DFT results

Q: What does r2SCAN with HSE06 band edges give for a substitutional La impurity at the Hf site in triclinic ordered Hf$_{0.5}$Zr$_{0.5}$O$_2$ [P$\bar{1}$, triclinic] (atomically ordered alloy) (remark: this method missed its lab check)?
A: The highest stable charge is 1 e and the lowest stable charge is -1 e.

Task: estimate the r2SCAN with HSE06 band edges result for a Mg interstitial in YAG (yttrium aluminum garnet) [Ia$\bar{3}$d, cubic] (remark: a lower state may be missing; a further charge may be stable).
Answer: highest stable charge 2 e and lowest stable charge 1 e

Task: estimate the hybrid DFT (HSE06) result for a substitutional Er impurity at the W site in 2H-tungsten disulphide [P6$_3$/mmc, hexagonal] (remark: not checked against measurements).
Answer: highest stable charge 0.00 e

Task: estimate the DD-RSH-CAM result for As on Al's site in ScAl7N8 [Cm] (an ordered alloy, on the 2a site with 4 N neighbours at a mean 1.91 Å) (remark: a further charge may be stable).
Answer: highest stable charge 2 e